Al6PtTb2Si4 (R-3m) by DFT-r2SCAN -> nearest neighbours (Al–Si) 2.49 Å, nearest neighbours (Pt–Al) 2.52 Å, nearest neighbours (Tb–Si) 2.94 Å
Hf4PTe5 (C2/m) by r²SCAN+rVV10 -> states at Fermi level with spin-orbit coupling 0.27 per eV per atom